DFT results

Calculations on the reaction MoH(Cp)* → Mo(Cp)* + H* on Mo/N-terminated β-Mo2N(001) with rev-vdW-DF2 (remark: this method missed its lab check) yield an activation barrier from the adsorbed reactant of 0.63 eV.

Calculations on Ru/TiC(100) (single adatom, bare surface) with rev-vdW-DF2 (remark: the same calculation in r2SCAN+rVV10 missed its lab check on metal adatoms) yield an adsorption energy from the free atom (negative if bound) of -4.746 eV.

Calculations on Ca-doped polar orthorhombic HfO2 (Pca2₁) with Ca on 6.25% of cation sites and charge-compensating vacancies on 3.12% of O sites (unstressed, one Hf30Ca2O62 SQS, uniform polarization inversion, SA-type oxygen displacement across the cation planes, Pbcm structure on the path) with r2SCAN+rVV10 (remark: not checked against measurements) yield a switching barrier of 154.9 meV per formula unit, an energy of the reversed state relative to the start, with the dopants left in place of 0.0 meV per formula unit and a spontaneous polarization (half the charge switched along c) of 64.8 μC/cm².

With rev-vdW-DF2//r2SCAN+rVV10, we obtain for SiMe3(NMe2) adsorbed on bare β-Si3N4(0001) (coverage 0.67 per nm², reacted: split into SiC4H11N (on N and Si), H (on N) and CH3 (on Si), 1 Si-C and 1 C-H bonds opened) (remark: not checked against measurements; the surface is metastable, as it has a lower form; other products may be lower) a reactive adsorption energy from the gas (negative if exothermic) of -5.00 eV.

Calculations on the gas-phase electron-impact dissociative ionization ReO3Br + e⁻ → Br⁺ + ReO3 + 2e⁻ with B2GP-PLYP-D3(BJ)//ωB97X-D3(BJ) (remark: not checked against measurements) yield a thermochemical threshold energy at 0 K of 15.50 eV.

Calculations on the reaction Al(C2H5)I2* → Al(C2H5)I* + I* on Al-terminated γ-TiAl(110) with harmonic transition-state theory on r2SCAN+rVV10//rev-vdW-DF2 (remark: the same calculation in rev-vdW-DF2 missed its lab check on barriers; the slab's lower magnetic state isn't used) yield a log10 of the forward rate constant in s⁻¹ (200 °C) of 11.9, a log10 of the forward rate constant in s⁻¹ (300 °C) of 11.9, a log10 of the forward rate constant in s⁻¹ (400 °C) of 12.0, a log10 of the backward rate constant in s⁻¹ (300 °C, per site at unit coverages) of 11.7 and a log10 of the reaction probability per collision from the gas (300 °C) of 0.0.

Calculations on the reaction Pt(CH3C(O)CHC(CH2)O)* → Pt* + CH3C(O)CHC(CH2)O* on Si-terminated PtSi(011) (axes b < a < c) with rev-vdW-DF2 (remark: this method missed its lab check) yield an activation barrier from the adsorbed reactant of 0.24 eV.

Calculations on silicon-doped ZrO2 in the polar Pca2_1 phase, Si on 6.25% of cation sites ((111)-oriented film at +1% biaxial strain, single Zr30Si2O64 special quasirandom structure, lowest unconstrained polarization-switching path found for 32 formula units) with HSE06 on r2SCAN+rVV10 geometries (remark: the polar phase is strongly distorted) yield a calculated band gap (at the transition state) of 5.58 eV.

Calculations on Ir on C's site in 4H-SiC (P63mc) (4H polytype, quasi-cubic (k) C site, charge +1) with HSE06 hybrid DFT (remark: from a small supercell, whose images affect the defect strongly) yield a distance from Ir to Si (the 3 nearest Si) of 2.18 Å, a stretching force constant between Ir and Si (the 3 nearest Si) of 20.8 eV/Å², a distance from Ir to Si (the 4th nearest Si) of 2.20 Å and a stretching force constant between Ir and Si (the 4th nearest Si) of 18.8 eV/Å².

Calculations on one impact of a neutral 5 eV H atom on pristine Mo(110) (incident at 90° to the surface plane, undeflected path 0.87 and 0.84 Å from Mo atoms at the top and 2.1 Å below it, respectively, target temperature 0 K, depth increasing inward from the highest host atom) with r2SCAN molecular dynamics (remark: the total energy wasn't well conserved; one trajectory, not a mean; leaves out the loss to the electrons, which may be larger) yield a gain in potential energy (at 0.3 fs) of -0.73 eV, a gain in potential energy (at 2.1 fs) of -1.85 eV, a gain in potential energy (at 3.8 fs) of -2.40 eV, a gain in potential energy (at 5.6 fs) of 0.77 eV, a gain in potential energy (at 5.9 fs) of 1.12 eV and a gain in potential energy (at 7.7 fs) of -1.84 eV.

Calculations on a native oxygen interstitial in beta-gallium oxide (charge +1, spin 1/2, about C1 symmetry, nucleus: O with 1 O at 1.31 Å and 1 Ga at 2.00 Å, part of the defect and with the most spin) with HSE06 hybrid DFT yield a principal ¹⁷O hyperfine value (smallest in size) of 43.2 MHz, a principal ¹⁷O hyperfine value (middle in size) of 46.7 MHz, a principal ¹⁷O hyperfine value (largest in size) of -231 MHz and a core-polarization part of the isotropic ¹⁷O hyperfine coupling of 76.1 MHz.

With r2SCAN+rVV10 on rescaled rev-vdW-DF2 geometries, we obtain for Si-doped Rh(110) (one substitutional dopant, site 1.2 Å below the surface) (remark: the same calculation in rev-vdW-DF2 missed its lab check on pure metals) a substitution energy (Si taken from solid Si, Rh returned to solid Rh) of -1.90 eV and a segregation energy (from the like site 5.2 Å deep, negative if this site is favored) of -0.45 eV.

With harmonic transition-state theory on RPBE//rev-vdW-DF2, we obtain for the elementary step *H2O + *O → 2 *OH over Ru(0001) a log10 of the forward rate constant in s⁻¹ (200 °C, per site at unit coverages) of 6.9, a log10 of the forward rate constant in s⁻¹ (300 °C, per site at unit coverages) of 7.7, a log10 of the forward rate constant in s⁻¹ (400 °C, per site at unit coverages) of 8.3 and a log10 of the backward rate constant in s⁻¹ (300 °C, per site at unit coverages) of 11.7.

Calculations on molybdenum-site gallium in 3R-molybdenum disulfide (R3m, no. 160) with HSE06 hybrid DFT (remark: not checked against measurements) yield a zero phonon line (electron capture at charge 0) of 1.05 eV, a relaxation energy (electron capture at charge 0) of 0.07 eV, an emission peak if radiative (electron capture at charge 0) of 0.98 eV and an emission width at 300 K (electron capture at charge 0) of 0.14 eV.

With a collision-limit estimate on PBE0-D3(BJ), we obtain for the gas-phase reaction AlEt → Al + Et (remark: not checked against measurements) a log10 of an upper bound on the high-pressure rate constant in s⁻¹ (200 °C) of -11.9, a log10 of an upper bound on the high-pressure rate constant in s⁻¹ (300 °C) of -6.9 and a log10 of an upper bound on the high-pressure rate constant in s⁻¹ (400 °C) of -3.3.

With DFT (PBEsol), we obtain for O atoms dispersed at random in the lattice interstices of tetragonal MoSi2 (molybdenum disilicide) (I4/mmm, no. 139) (3.2 defects per 100 lattice sites) a density of states at the Fermi level of 0.089 states/(eV atom).

Calculations on an In atom (with a share of the trapped electrons; neighbours O at 2.13, 2.15, 2.21, 2.40 and 2.43 Å; nearest metal In at 2.84 Å; 3.62 Å from the defect) at interstitial H (charge -1; as a hydroxyl; nearest metals Zn at 2.4 Å, Zn at 2.5 Å, In at 2.6 Å, Zn at 3.0 Å and Ga at 3.4 Å) in amorphous InGaZnO4 with r2SCAN meta-GGA (remark: such values missed their lab check, which had only other elements; a learned potential made the glass; metals trap two of the electrons, and in HSE06 such forms are almost never as stable as charge +1) yield a quadrupole coupling C_Q of ¹¹⁵In of 188 MHz and a field-gradient asymmetry η of 0.53.

Calculations on interstitial Cr inside the layer in free-standing monolayer 2H-WSe2 with HSE06 hybrid DFT (remark: the same atoms are lower as another defect; such values missed their lab check) yield a transition level above valence band (+2/+1) of -0.18 eV, a transition level below conduction band (+2/+1) of 2.26 eV, a transition level relative to the vacuum level (+2/+1) of -5.66 eV, a transition level above valence band (+1/0) of 0.75 eV, a transition level below conduction band (+1/0) of 1.33 eV and a transition level relative to the vacuum level (+1/0) of -4.72 eV.

Calculations on a single gas-phase pair of neutral Al and P atoms (lowest-energy electronic solution found, vs. two non-interacting atoms) with scalar-relativistic CCSD(T) (remark: not checked against measurements) yield an interaction energy (0.9 Å apart) of 75.86 eV, an interaction energy (1 Å apart) of 51.53 eV, an interaction energy (1.1 Å apart) of 35.48 eV, an interaction energy (1.2 Å apart) of 24.20 eV, an interaction energy (1.3 Å apart) of 15.97 eV and an interaction energy (1.4 Å apart) of 9.945 eV.

Calculations on an O atom (neighbours Ga at 1.82 Å (which has 4 O), In at 2.11 Å (6 O), In at 2.14 Å (6 O); 3.88 Å from the defect) at an O vacancy (charge 0; the missing O was bonded to 1 In and 2 Ga; nearest metals Ga at 1.6 Å, Ga at 1.8 Å, In at 2.2 Å, Ga at 3.2 Å and Ga at 3.5 Å) in amorphous ternary oxide containing indium and gallium in a mole ratio of 1 to 2 with HSE06 on r2SCAN geometries (remark: such values missed their lab check; a learned potential made the glass) yield a quadrupole coupling C_Q of ¹⁷O of 5.26 MHz and a field-gradient asymmetry η of 0.74.

Calculations on HCN(ads) on nitrogen-terminated ε-TaN(10-11) with detailed balance with unit sticking on r2SCAN+rVV10//rev-vdW-DF2 (remark: the same calculation in rev-vdW-DF2 missed its lab check on binding energies) yield a log10 of the desorption rate constant in s⁻¹ (200 °C) of -21.1, a log10 of the desorption rate constant in s⁻¹ (300 °C) of -14.4 and a log10 of the desorption rate constant in s⁻¹ (400 °C) of -9.7.

With RPBE on PBEsol geometries, we obtain for tantalum replacing tungsten at the pure screw (1/2)⟨111⟩ dislocation in cubic W (tungsten) (Im-3m, no. 229) (slip vector 1/2⟨111⟩, line sense along ⟨111⟩, one defect per 8.2 Å of dislocation length) (remark: the same calculation in r2SCAN missed its lab check; only the best place tried, as it's hardly bound or is repelled) a binding energy to the dislocation (positive if they attract) of 0.00 eV.

Calculations on a Zn atom (bonded to 4 O at 1.87 to 2.04 Å) in amorphous indium gallium zinc oxide with an atomic ratio of In:Ga:Zn = 1:3:2 (no defects, quench #5) with LAK on r2SCAN geometries (remark: such values missed their lab check; a learned potential made the glass) yield a quadrupole coupling C_Q of ⁶⁷Zn of 26.6 MHz.

With TASK on r2SCAN geometries, we obtain for Bi-doped 4H-SiC (P6₃mc, 1.3×10²¹ cm⁻³, 2.78% of C sites substituted) (ordered array of neutral impurities on hexagonal (h) sites, 4 nearest-neighbor Si, pure host's r2SCAN lattice, local symmetry 3m, spin-orbit coupling neglected) (remark: not checked against measurements; another form is close in energy, and other methods may prefer it; one dopant per cell can't show mixed charge states) a number of free electrons per dopant of 1.

Calculations on gaseous Ta(NMe2)2 with ωB97M-V//PBE0-D3(BJ) yield a ground-state spin multiplicity of 2.

Calculations on one In atom on suspended single-layer 1H-MoS2 with a pair of neighbouring V_S in the upper face with RPBE on r2SCAN+rVV10 geometries (remark: not checked against measurements) yield a barrier to pass through the sheet from where it lands (from above) of 5.24 eV and a barrier to pass through the sheet from where it lands (from below) of 5.01 eV.

With RPBE, we obtain for a regular Hf-O bond near the interface of monoclinic HfO2(001) on amorphous SiO2 (0.3 Å into the monoclinic HfO2 from interface 1, total charge 0, reaction: Hf-O + NH3 → Hf-NH2 + H-O) (remark: one path at one site in one model; not checked against measurements) an energy of the initial state relative to the neutral site alone and NH3 in the gas of -0.05 eV, an energy of the transition state relative to the neutral site alone and NH3 in the gas of 2.01 eV and an energy of the final state relative to the neutral site alone and NH3 in the gas of 1.29 eV.

Calculations on Rh(CO) on the Al/Rh-terminated (110) surface of RhAl with optB88-vdW//rev-vdW-DF2 (remark: the same calculation in rev-vdW-DF2 missed its lab check) yield a formation energy (against Rh(s), CH4(g), H2O(g) and H2(g)) of 1.57 eV.

With rev-vdW-DF2, we obtain for CH2CCHC(CH2)OH* dissociation into CH2CCHC(CH2)O* + H* on ScSi(010) (Sc/Si termination, c < a < b setting) a O-H distance in the transition state (breaking bond) of 1.26 Å, a magnitude of the transition state's imaginary frequency (rigid slab) of 1211 cm-1, a net Bader charge on the adsorbate in the transition state of -1.67 e and a zero-point correction to the forward barrier of -0.16 eV.

With ωB97X-D3(BJ), we obtain for gaseous Si(nBu)Cl3⁺ (doublet, cation of: butyltrichlorosilane) a lowest Hirshfeld spin population on one Cl atom of 0.04 and a highest Hirshfeld spin population on one Cl atom of 0.08.

Calculations on the gas-phase dissociative electron attachment e⁻ + NbEtCl4 → NbEtCl3⁻ + Cl with PBE0-D3(BJ)//ωB97X-D3(BJ) (remark: not checked against measurements) yield a thermochemical threshold energy at 0 K of 1.17 eV.

Calculations on gaseous Mo(MeCp)(CO)2 (name: dicarbonyl(methylcyclopentadienyl)molybdenum) with B2GP-PLYP-D3(BJ)//ωB97X-D3(BJ) (remark: not checked against measurements; spin-contaminated) yield an anion vertical detachment energy of 2.14 eV.